Calculated properties

formula	space group	case	functional	result
Pb15MgO16	Cm, monoclinic	-	HSE06+D3	formation energy per atom -1.11 eV per atom
LiCd2GaTe4	I-4	-	DD-r²SCANH with spin-orbit coupling	excess of the smallest direct bandgap over the fundamental bandgap at the DD-r2SCANH level 0.00 eV
Lu2Ni2Al	Immm, orthorhombic	(013)-oriented surface, spin polarisation off	DFT (LDA)	vacuum work function 3.80 eV
Zr7N8	P-1, triclinic	(120)-oriented surface	DFT-PBEsol	vacuum work function 2.61 eV
HfRh3Ge2	P63/mmc	(11-20) surface	DFT-r2SCAN	γ_surf 1.81 J/m²
Heusler Co2FeGa	-	-	DFT-r2SCAN	RMS Fermi velocity v_F,rms 6.80 10⁵ m/s; a-axis plasma energy ħω_p 5.96 eV; unscreened plasma frequency along b 5.96 eV; ω_p,c 5.96 eV
Zr3GeSi	Cmmm, orthorhombic	(131)-oriented surface	DFT-r2SCAN	γ_surf 1.86 J/m²
ScSbTe3	R3m, rhombohedral	-	DFT-HSE06	calculated minimum direct energy gap 1.03 eV; calculated E_g^SOC 0.42 eV